## a shorted capacitor of tetragonal (P4mm) PbTiO3 (001) between Cu(001) electrodes, 16 cation planes thick, ending in TiO2 below and PbO above, fcc Cu strained to fit the film, abrupt single-domain model, polarized toward the top interface
r2SCAN+rVV10 results
remark: not checked against measurements; the electrode is strained by up to 8.7%; a band edge is near the Fermi level in r2SCAN+rVV10, so carriers may spill into the film
out-of-plane polarization at the film center normalized to the bulk value: 90 %

## shorted metal/AlN/metal structure ((0001)-oriented wurtzite film, Ru(0001) electrodes), 8 cation planes thick, hcp Ru strained to fit the film, abrupt single-domain model, with 1/3 N removed for each outermost cation at its top interface, polarized away from the top interface
r2SCAN+rVV10 results
remark: not checked against measurements
out-of-plane polarization at the film center normalized to the bulk value: 102 %

## shorted metal-ferroelectric-metal structure of Pca2_1 HfO2(111) with Ru(0001) as top and bottom electrodes, 6 cation planes thick, hcp Ru strained to fit the film, abrupt single-domain model, polarization counted from cubic fluorite, with 1/2 O removed and 1/2 N added for each outermost cation at its top interface, polarized toward the top interface
r2SCAN+rVV10 results
remark: not checked against measurements
out-of-plane polarization at the film center normalized to the bulk value: 97 %

## a shorted capacitor of polar (Pca21) Hf0.5Zr0.5O2 (111) between Rh(111) electrodes, 6 cation planes thick, ordered alloy, fcc Rh strained to fit the film, abrupt single-domain model, polarization counted from cubic fluorite, with 1/2 O added for each outermost cation at its top interface, polarized away from the top interface
r2SCAN+rVV10 results
remark: not checked against measurements
out-of-plane polarization at the film center normalized to the bulk value: 83 %

## shorted PbZr0.5Ti0.5O3-based FeCAP (P4mm phase, (001) orientation) with Pt(001) electrodes, 16 cation planes thick, ending in (Zr,Ti)O2 below and PbO above, ordered alloy, fcc Pt strained to fit the film, abrupt single-domain model, polarized toward the top interface
r2SCAN+rVV10 results
remark: not checked against measurements
out-of-plane polarization at the film center normalized to the bulk value: 99 %

## shorted PbZr0.5Ti0.5O3-based FeCAP (P4mm phase, (001) orientation) with Rh(001) electrodes, 16 cation planes thick, ending in (Zr,Ti)O2 below and PbO above, ordered alloy, fcc Rh strained to fit the film, single domain, polarized toward the top interface
r2SCAN+rVV10 results
remark: not checked against measurements; the electrode is strained by up to 6.0%
out-of-plane polarization at the film center normalized to the bulk value: 98 %

## TiC(001)/P4mm-PbZr0.5Ti0.5O3(001)/TiC(001) capacitor under short-circuit boundary conditions, 17 cation planes thick, ending in PbO, ordered alloy, rock-salt TiC strained to fit the film, abrupt single-domain model
r2SCAN+rVV10 results
remark: not checked against measurements; the electrode is strained by up to 7.7%; a band edge is near the Fermi level in r2SCAN+rVV10, so carriers may spill into the film
out-of-plane polarization at the film center normalized to the bulk value: 88 %

## shorted metal-ferroelectric-metal structure of Pca2_1 ZrO2(001) with Mo(110) as top and bottom electrodes, 8 cation planes thick, bcc Mo strained to fit the film, abrupt single-domain model, polarization counted from cubic fluorite, with 1 O added for each outermost cation at its top interface, polarized toward the top interface
r2SCAN+rVV10 results
remark: not checked against measurements
out-of-plane polarization at the film center normalized to the bulk value: 99 %